Simulation summary

| Crystal | Space group | Case | Theory | Remark | Result |
|---|---|---|---|---|---|
| Ta(NMe2)5 adsorbed on Si(100)-(2×1), with one H on each dimer atom | - | non-dissociative adsorption, θ = 0.85 nm⁻² | r2SCAN+rVV10 | - | net Bader charge on the adsorbate -0.01 e; vacuum level shift on adsorption -0.35 eV |
| Co at the Σ7 (21-30)[0001] symmetric tilt grain boundary in hcp Ru | - | substituting for Ru, 1.64 solute atoms per nm² | LDA + Landauer transport | the same calculation in r2SCAN missed its lab check on pure metals' clean boundaries; what a magnetic solute adds depends strongly on the functional; the functionals differ on the solute's moment; may not be converged | specific resistance of one spin channel alone (spin up) 1.12 fΩ m²; specific resistance of one spin channel alone (spin down) 1.14 fΩ m² |
| reaction star-C4* → CCC* + C* on Al/Ni-terminated NiAl(110) | - | star-C4: three bare carbon atoms around a fourth | rev-vdW-DF2 | this method missed its lab check | activation barrier from the adsorbed reactant 0.76 eV |
| quartz (SiO2) | P3_221 | nearest-neighbor C_O–H_i pair, charge 0, spin 1/2, about C1 symmetry, nucleus: C with 1 H at 1.08 Å and 2 Si at 1.80 Å, part of the defect and with the most spin | DD-PBE0 on HSE06 geometries | - | isotropic ¹³C hyperfine coupling a 73.2 MHz; axial ¹³C hyperfine coupling b (A∥ = a + 2b) 72.4 MHz; net spin on the atom (in its Voronoi cell) 0.796 electrons |
| In4AsP3 | P-43m | interstitial Zn, an ordered alloy | G0W0 from r2SCAN + r2SCAN+rVV10 relaxation energies | a lower state may be missing; not converged with the cell's size; not checked against measurements | transition level above valence band (+2/+1) 1.17 eV |
| amorphous oxide of Ga and Zn in the atomic ratio 5:1 | - | O atom (bonded to 2 Ga and 1 Zn; 3.89 Å from the defect) at interstitial H (charge -1; as a hydroxyl; nearest metals Ga at 2.4 Å, Ga at 2.6 Å, Ga at 2.6 Å, Ga at 2.8 Å and Zn at 2.8 Å) | r²SCAN | not checked against measurements; a learned potential made the glass; it may ionize in a larger cell; metals trap two of the electrons, and in HSE06 such forms are almost never as stable as charge +1; includes a lasting rearrangement of the glass; without the cell's charged background, about 0.2 eV higher per unit of positive charge; with the core hole its sign may differ | initial-state O 1s binding-energy shift (relative to its element's mean in the defect-free film) 0.28 eV; initial-state O 1s binding-energy shift (relative to the same atom without the defect) 0.08 eV |
| a-SiO2 with OH:Si = 1:6 (Si36O75H6 cell) | - | one H2O molecule | PBE0-D3(BJ) on r2SCAN+rVV10 geometries | not checked against measurements; the glass is a bond-switching model | solution energy at the lowest site (from the free gas, negative if bound, median over 5 cells) -0.69 eV |
| the gas-phase dissociative electron attachment e⁻ + AsHF2 → AsHF + F⁻ | - | - | B2GP-PLYP-D3(BJ)//ωB97X-D3(BJ) | not checked against measurements | thermochemical threshold energy at 0 K 1.23 eV |
| amorphous oxide of In and Zn in the atomic ratio 1:5 | - | O atom (neighbours Zn at 1.97 Å (which has 3 O), Zn at 1.97 Å (4 O), Zn at 1.98 Å (4 O), In at 2.13 Å (5 O); 3.66 Å from the defect) at an O vacancy holding one H (charge +1; as H on metal; the missing O was bonded to 1 In and 3 Zn; nearest metals Zn at 1.9 Å, Zn at 2.0 Å, In at 2.4 Å, Zn at 2.8 Å and Zn at 3.1 Å) | r²SCAN | not checked against measurements; a learned potential made the glass; without the cell's charged background, about 0.2 eV higher per unit of positive charge; with the core hole its sign may differ | initial-state O 1s binding-energy shift (relative to its element's mean in the defect-free film) 0.65 eV; initial-state O 1s binding-energy shift (relative to the same atom without the defect) 0.41 eV |
| one added water molecule (whole or as two hydroxyls) in amorphous In-Ga oxide (In:Ga = 2:1) | - | at a site beside a void where it rests at charge 0 as two hydroxyls, with O bonded to In at 2.16 Å, In at 2.20 Å, In at 2.46 Å, and O bonded to Ga at 2.07 Å, Ga at 2.09 Å, In at 2.38 Å | HSE06 | a learned potential made the glass; not checked against measurements, and a related check on crystals missed; one site in one model | energy as two hydroxyls less that as the whole molecule -0.80 eV |
| the gas-phase dissociation Ta(O)Me2⁻ → Ta(O)Me + CH3⁻ | - | - | ωB97M-V//ωB97X-D3(BJ) | not checked against measurements; spin-contaminated | dissociation energy at 0 K 4.38 eV |
| Σ5 (310)[001] symmetric tilt grain boundary in CsCl-type RuAl containing interstitial F | - | A = 0.84 nm² per solute | PBEsol | not checked against measurements | Rice-Wang change in the work of separation per solute atom (negative if embrittling) (solute left where the cleavage finds it) -2.77 eV |